According to RPBE//rev-vdW-DF2, the reaction Rh(C2H4)2(Cp)* → Rh(C2H4)(Cp)* + C2H4* on Rh(111) precovered with 7.6 CO per nm² (1.57 nm² surface supercell) has a coverage-induced shift of the transition-state energy from its clean-surface value, both relative to the gas phase of 1.34 eV.
At the r²SCAN level, a-Ga2O3 + 1 H2O (incorporated molecularly or as 2 OH) (charge 0, as two hydroxyls, with O bonded to Ga at 1.82 Å, Ga at 2.08 Å, and O bonded to Ga at 1.88 Å, Ga at 1.98 Å) (remark: a learned potential made the glass) shows a highest local vibrational mode frequency of the defect (harmonic, frozen host) of 3715 cm⁻¹ and an average Bader effective charge of the O in question of -1.28 e.
At the harmonic transition-state theory on rev-vdW-DF2 level, the SiH2F2* → SiHF2* + H* step on ZrSi2(021) with Si termination and axes c < a < b (remark: this method missed its lab check on barriers; DFT didn't follow the whole path) shows a decadic logarithm of the forward rate coefficient in s⁻¹ at 200 °C of 9.8, a decadic logarithm of the forward rate coefficient in s⁻¹ at 300 °C of 10.1, a decadic logarithm of the forward rate coefficient in s⁻¹ at 400 °C of 10.4, a log10 kb (s⁻¹ per site, unit coverages) at 300 °C of 0.9 and a log10 of the fraction of gas-phase collisions with the surface that lead to reaction at 300 °C of -3.1.
According to ωB97M-V//ωB97X-D3(BJ), the gas-phase ligand exchange TaH(CH3)2Cl2 + SiH4 → TaH2(CH3)Cl2 + SiH3CH3 has a quantum tunnelling correction factor at 100 °C from the Eckart model for the highest transition state of 1.1, a quantum tunnelling correction factor at 200 °C from the Eckart model for the highest transition state of 1, a quantum tunnelling correction factor at 300 °C from the Eckart model for the highest transition state of 1 and a quantum tunnelling correction factor at 400 °C from the Eckart model for the highest transition state of 1.
At the HSE level, Al on Sn's site next to Al on Sn's site in rutile SnO2 (P42/mnm) (charge 0, spin 1, about C1 symmetry, nucleus: Sn with 6 O at 2.02 to 2.23 Å, 3.74 Å from the atom with the most spin) (remark: the isotropic part lacks core polarization) shows an a_iso(¹¹⁹Sn) of 49.6 MHz and an anisotropic ¹¹⁹Sn hyperfine coupling constant b (A∥ = a + 2b) of 2.89 MHz.
According to r2SCAN ΔSCF on r2SCAN+rVV10 geometries, a surface Ru atom (bonded to H and 9 Ru, and to Si of the adsorbate; 1.1 Å below the adsorbate-free surface's top heavy atom) beside reacted SiH2(NHtBu)2 (split into C8H20N2Si (on O and Ru) and 2 × H (on Ru)) on Ru(0001), with a quarter layer of O in hcp hollows (2×2) (coverage 0.57 per nm²) (remark: its lab check passed, but had no case like this; other products may be lower) has a binding energy of the Ru 3d5/2 photoemission line (zero at the Fermi level, calibrated using one measured line) of 279.67 eV, an EB(Ru 3d5/2) − EB(substrate Ru 3d5/2) of -0.32 eV, a Ru 3d5/2 core-level shift excluding final-state screening, relative to the same line of the substrate of -0.45 eV and a core-hole screening contribution to the Ru 3d5/2 BE shift relative to the substrate signal of 0.13 eV.
At the PBEsol ΔSCF on r2SCAN+rVV10 geometries level, a Xe atom (bonded to Si of the surface) of reacted XeF2 (split into Xe (on Si) and 2 × F (on Si)) on bare β-Si3N4 (0001) surface (adsorbed at a surface density of 0.67 × 10¹⁴ per cm²) (remark: not checked against measurements; the surface is metastable, as it has a lower form; other products may be lower; less sure, as electrons probably drifted into a level that the hole pulls down) shows a Xe 3d5/2 BE shift from Xe with 2 bonded F neighbors in XeF2 vapor of -3.38 eV.
According to r²SCAN, a Zn atom (bonded to 4 O; 2.70 Å from the defect) at an O vacancy holding one H (charge +1; as H on metal; the missing O was bonded to 2 In and 2 Zn; nearest metals Zn at 1.9 Å, In at 2.2 Å, In at 2.3 Å, Zn at 2.7 Å and In at 3.8 Å) in amorphous In-Zn-O with In:Zn = 5:1 (remark: not checked against measurements; a learned potential made the glass; without the cell's charged background, about 0.2 eV higher per unit of positive charge; with the core hole its sign may differ) has an initial-state Zn 1s core-level binding energy shift relative to the Zn average in the defect-free film of 0.39 eV and a defect-induced initial-state shift in the Zn 1s binding energy of the same atom of 0.52 eV.
At the RPBE on r2SCAN+rVV10 geometries level, one Zr atom on free-standing monolayer 1H-MoS2 with O in place of both S atoms of one column (remark: the same calculation in r2SCAN+rVV10 missed its lab check; a lower state that displaces an atom of the sheet isn't counted) shows an adsorption energy at the most stable site, relative to the isolated atom (positive = bound) of 3.52 eV and a relative energy of the deepest site (zero: adatom on pristine sheet) of -1.00 eV.
At the ωB97M-V//ωB97X-D3(BJ) level, gaseous W(CO)5(py) (name: pentacarbonyl(pyridine)tungsten) shows a proportion of C 2p character in the extra electron's orbital in the optimised anion structure of 70 %, a proportion of N 2p character in the extra electron's orbital in the optimised anion structure of 26 % and an RMS orbital radius of the additional electron in the relaxed negative ion of 2.2 angstrom.
At the ωB97M-V//r2SCAN+rVV10 level, SiMe3(NMe2) adsorbed on hydroxylated monoclinic ZrO2(-111), with 2.3 terminal OH, 2.3 bridging OH and 2.3 H2O per nm² (molecular adsorption, coverage 0.75 nm⁻²) (remark: not checked against measurements) shows an adsorbate binding energy Eb (more negative = stronger binding) of -0.84 eV.
At the G0W0@ωB97X-D3(BJ)//ωB97X-D3(BJ) level, gaseous SiPhCl2 (name: dichloro(phenyl)silicon) (remark: not checked against measurements) shows a binding energy of the occupied level numbered 7 from the HOMO, degenerate sets counted once of 12.1 eV, a binding energy of the occupied level numbered 8 from the HOMO, degenerate sets counted once of 12.6 eV, a binding energy of the occupied level numbered 9 from the HOMO, degenerate sets counted once of 12.6 eV, a binding energy of the occupied level numbered 10 from the HOMO, degenerate sets counted once of 12.8 eV, a binding energy of the occupied level numbered 11 from the HOMO, degenerate sets counted once of 13.1 eV and a binding energy of the occupied level numbered 12 from the HOMO, degenerate sets counted once of 14.0 eV.